Calculated properties

GaN, Ga-site In, N_defect = 1E+20 cm-3, zero defect charge; r²SCAN + T-matrix and Boltzmann transport (remark: this method missed its lab check); mean phonon-defect scattering rate at 1 THz (force-constant perturbation only): 0.014 ns⁻¹; mean phonon-defect scattering rate at 1.5 THz (force-constant perturbation only): 0.075 ns⁻¹; mean phonon-defect scattering rate at 2 THz (force-constant perturbation only): 0.27 ns⁻¹; mean phonon-defect scattering rate at 3 THz (force-constant perturbation only): 2.3 ns⁻¹; mean phonon-defect scattering rate at 4 THz (force-constant perturbation only): 25 ns⁻¹; mean phonon-defect scattering rate at 6 THz (force-constant perturbation only): 12 ns⁻¹
MgO, Mg-site In, q = +1, defect density 1×10²⁰ cm⁻³, without phonon-carrier scattering; PBEsol (partly with r²SCAN force constants) + T-matrix and Boltzmann transport (remark: the same calculation in r2SCAN missed its lab check on dopants that give free carriers; the defect's scattering is probably a little low); mean phonon-defect scattering rate at 2 THz (force-constant perturbation only): 0.068 ns⁻¹; mean phonon-defect scattering rate at 3 THz (force-constant perturbation only): 0.36 ns⁻¹; mean phonon-defect scattering rate at 4 THz (force-constant perturbation only): 1.2 ns⁻¹; mean phonon-defect scattering rate at 6 THz (force-constant perturbation only): 6.2 ns⁻¹; mean phonon-defect scattering rate at 8 THz (force-constant perturbation only): 30 ns⁻¹; mean phonon-defect scattering rate at 12 THz (force-constant perturbation only): 150 ns⁻¹
ZnInGaO4 (R3m), Ca on Ga's site, ordered model, charge -1, no free-carrier scattering, 1e20 defects/cm³; HSE06 (partly with r²SCAN force constants) + T-matrix and Boltzmann transport (remark: the same calculation in r2SCAN missed its lab check on dopants that give free carriers; the defect's scattering is probably a little low; the real, disordered material conducts heat much less well); mean phonon-defect scattering rate at 0.5 THz (force-constant perturbation only): 0.0073 ns⁻¹; mean phonon-defect scattering rate at 1 THz (force-constant perturbation only): 0.12 ns⁻¹; mean phonon-defect scattering rate at 1.5 THz (force-constant perturbation only): 0.65 ns⁻¹; mean phonon-defect scattering rate at 2 THz (force-constant perturbation only): 4.3 ns⁻¹; mean phonon-defect scattering rate at 3 THz (force-constant perturbation only): 47 ns⁻¹; mean phonon-defect scattering rate at 4 THz (force-constant perturbation only): 48 ns⁻¹
4H-SiC, Si-site Au, 4H structure, defect on Si_h with net charge -1 and 2 unpaired electrons, carrier scattering not included, 1e20 defects per cm³; HSE06 (partly with r²SCAN force constants) + T-matrix and Boltzmann transport (remark: the same calculation in r2SCAN missed its lab check on dopants that give free carriers; the defect's scattering is probably a little low; leaves out scattering by the defect's spin or reorientation; from a small supercell, whose images affect the defect strongly; the force constants are rough); mean phonon-defect scattering rate at 2 THz (force-constant perturbation only): 2.4 ns⁻¹; mean phonon-defect scattering rate at 3 THz (force-constant perturbation only): 18 ns⁻¹; mean phonon-defect scattering rate at 4 THz (force-constant perturbation only): 110 ns⁻¹; mean phonon-defect scattering rate at 6 THz (force-constant perturbation only): 280 ns⁻¹; mean phonon-defect scattering rate at 8 THz (force-constant perturbation only): 170 ns⁻¹; mean phonon-defect scattering rate at 12 THz (force-constant perturbation only): 110 ns⁻¹
diamond (C), Pd substitutional, q = +2, defect density 1×10²⁰ cm⁻³, without phonon-carrier scattering; PBEsol (partly with r²SCAN force constants) + T-matrix and Boltzmann transport (remark: the same calculation in r2SCAN missed its lab check on dopants that give free carriers; from a small supercell, whose images affect the defect strongly); mean phonon-defect scattering rate at 4 THz (force-constant perturbation only): 0.26 ns⁻¹; mean phonon-defect scattering rate at 6 THz (force-constant perturbation only): 1.5 ns⁻¹; mean phonon-defect scattering rate at 8 THz (force-constant perturbation only): 6.0 ns⁻¹; mean phonon-defect scattering rate at 12 THz (force-constant perturbation only): 190 ns⁻¹; mean phonon-defect scattering rate at 16 THz (force-constant perturbation only): 130 ns⁻¹; mean phonon-defect scattering rate at 24 THz (force-constant perturbation only): 96 ns⁻¹
ZnO, Zn-site C, charge state +2, off-center C, free-carrier scattering neglected, defect concentration 1×10²⁰ cm⁻³; PBEsol (partly with r²SCAN force constants) + T-matrix and Boltzmann transport (remark: the same calculation in r2SCAN missed its lab check on dopants that give free carriers; the defect's scattering is probably a little low; rough, as an atom is too loosely held to be harmonic); mean phonon-defect scattering rate at 1.5 THz (force-constant perturbation only): 140 ns⁻¹; mean phonon-defect scattering rate at 2 THz (force-constant perturbation only): 99 ns⁻¹; mean phonon-defect scattering rate at 3 THz (force-constant perturbation only): 110 ns⁻¹; mean phonon-defect scattering rate at 4 THz (force-constant perturbation only): 110 ns⁻¹
α-Al2O3, Al-site Hf, q = +1, defect density 1×10²⁰ cm⁻³, without phonon-carrier scattering; PBEsol (partly with r²SCAN force constants) + T-matrix and Boltzmann transport (remark: the same calculation in r2SCAN missed its lab check on dopants that give free carriers; the defect's scattering is probably a little low); mean phonon-defect scattering rate at 2 THz (force-constant perturbation only): 0.33 ns⁻¹; mean phonon-defect scattering rate at 3 THz (force-constant perturbation only): 1.9 ns⁻¹; mean phonon-defect scattering rate at 4 THz (force-constant perturbation only): 7.4 ns⁻¹; mean phonon-defect scattering rate at 6 THz (force-constant perturbation only): 100 ns⁻¹; mean phonon-defect scattering rate at 8 THz (force-constant perturbation only): 110 ns⁻¹; mean phonon-defect scattering rate at 12 THz (force-constant perturbation only): 110 ns⁻¹
AlN, Al-site Sr, q = -1, defect density 1×10²⁰ cm⁻³, without phonon-carrier scattering; PBEsol (partly with r²SCAN force constants) + T-matrix and Boltzmann transport (remark: the same calculation in r2SCAN missed its lab check on dopants that give free carriers; the defect's scattering is probably a little low); mean phonon-defect scattering rate at 2 THz (force-constant perturbation only): 1.9 ns⁻¹; mean phonon-defect scattering rate at 3 THz (force-constant perturbation only): 18 ns⁻¹; mean phonon-defect scattering rate at 4 THz (force-constant perturbation only): 240 ns⁻¹; mean phonon-defect scattering rate at 6 THz (force-constant perturbation only): 140 ns⁻¹; mean phonon-defect scattering rate at 8 THz (force-constant perturbation only): 110 ns⁻¹; mean phonon-defect scattering rate at 12 THz (force-constant perturbation only): 50 ns⁻¹
cubic AlP, Al-site W, defect conc. 1E20/cm3, q = +1, 2 unpaired e⁻, excl. free-carrier scattering; r²SCAN + T-matrix and Boltzmann transport (remark: this method missed its lab check on dopants that give free carriers; the defect's scattering is probably a little low; leaves out scattering by the defect's spin or reorientation); mean phonon-defect scattering rate at 1 THz (force-constant perturbation only): 0.033 ns⁻¹; mean phonon-defect scattering rate at 1.5 THz (force-constant perturbation only): 0.18 ns⁻¹; mean phonon-defect scattering rate at 2 THz (force-constant perturbation only): 0.65 ns⁻¹; mean phonon-defect scattering rate at 3 THz (force-constant perturbation only): 4.4 ns⁻¹; mean phonon-defect scattering rate at 4 THz (force-constant perturbation only): 16 ns⁻¹; mean phonon-defect scattering rate at 6 THz (force-constant perturbation only): 29 ns⁻¹
GaAs, Ga-site Pb, q = +1, defect density 1×10²⁰ cm⁻³, without phonon-carrier scattering; r²SCAN + T-matrix and Boltzmann transport (remark: this method missed its lab check on dopants that give free carriers; the defect's scattering is probably a little low); mean phonon-defect scattering rate at 0.5 THz (force-constant perturbation only): 0.0042 ns⁻¹; mean phonon-defect scattering rate at 1 THz (force-constant perturbation only): 0.096 ns⁻¹; mean phonon-defect scattering rate at 1.5 THz (force-constant perturbation only): 0.98 ns⁻¹; mean phonon-defect scattering rate at 2 THz (force-constant perturbation only): 20 ns⁻¹; mean phonon-defect scattering rate at 3 THz (force-constant perturbation only): 14 ns⁻¹; mean phonon-defect scattering rate at 4 THz (force-constant perturbation only): 0.43 ns⁻¹
zinc-blende GeSi, Si-site Ga, ordered host, 1×10²⁰ defects per cm³ in charge state -1, excluding free-carrier scattering; r²SCAN + T-matrix and Boltzmann transport (remark: this method missed its lab check on dopants that give free carriers; the real, disordered material conducts heat much less well); mean phonon-defect scattering rate at 0.5 THz (force-constant perturbation only): 0.0014 ns⁻¹; mean phonon-defect scattering rate at 1 THz (force-constant perturbation only): 0.022 ns⁻¹; mean phonon-defect scattering rate at 1.5 THz (force-constant perturbation only): 0.13 ns⁻¹; mean phonon-defect scattering rate at 2 THz (force-constant perturbation only): 0.64 ns⁻¹; mean phonon-defect scattering rate at 3 THz (force-constant perturbation only): 18 ns⁻¹; mean phonon-defect scattering rate at 4 THz (force-constant perturbation only): 13 ns⁻¹
InP, In-site Gd, N_defect = 1E+20 cm-3, zero defect charge; PBEsol (partly with r²SCAN force constants) + T-matrix and Boltzmann transport (remark: the same calculation in r2SCAN missed its lab check); mean phonon-defect scattering rate at 0.5 THz (force-constant perturbation only): 0.20 ns⁻¹; mean phonon-defect scattering rate at 1 THz (force-constant perturbation only): 6.4 ns⁻¹; mean phonon-defect scattering rate at 1.5 THz (force-constant perturbation only): 81 ns⁻¹; mean phonon-defect scattering rate at 2 THz (force-constant perturbation only): 38 ns⁻¹; mean phonon-defect scattering rate at 3 THz (force-constant perturbation only): 1.5 ns⁻¹